[transition-state theory on r2SCAN+rVV10] α-cristobalite SiO2(101) with 4.9 single silanols per nm², reaction O-TaCl4* + H → O-TaCl3* + HCl (ligand's removal by a hydrogen atom; following O-H* + TaCl5 → O-TaCl4* + HCl; the grafted Ta is bonded to one O and one OH of the surface), 1.63 nm² cell (remark: not checked against measurements): log10 of the gas-surface reaction rate per available site (s⁻¹) at a reactant partial pressure of 1 Torr and 100 °C = 5.2, log10 of the gas-surface reaction rate per available site (s⁻¹) at a reactant partial pressure of 1 Torr and 200 °C = 5.3, log10 of the gas-surface reaction rate per available site (s⁻¹) at a reactant partial pressure of 1 Torr and 300 °C = 5.3, log10 of the gas-surface reaction rate per available site (s⁻¹) at a reactant partial pressure of 1 Torr and 400 °C = 5.4
[transition-state theory on rev-vdW-DF2//r2SCAN+rVV10] (100) silicon with a 2×1 dimer reconstruction and every dimer atom singly H-terminated, etch step (*Si)2(*SiH)SiCl + H2O(g) → (*Si)2SiCl(OH) + *SiH2 (H2O breaking the Si-Si dimer bond), cell area 1.18 nm² (remark: r2SCAN+rVV10 missed its lab check on barriers): log10 of the forward rate per vacant site (s⁻¹) from the gas at a reactant partial pressure of 1 Torr and 25 °C = -15.2, log10 of the forward rate per vacant site (s⁻¹) from the gas at a reactant partial pressure of 1 Torr and 250 °C = -7.7, log10 of the forward rate per vacant site (s⁻¹) from the gas at a reactant partial pressure of 1 Torr and 600 °C = -3.6, log10 of the forward rate constant (s⁻¹) at 25 °C, starting from the adsorbed reactant = -8.9, log10 of the forward rate constant (s⁻¹) at 250 °C, starting from the adsorbed reactant = -0.3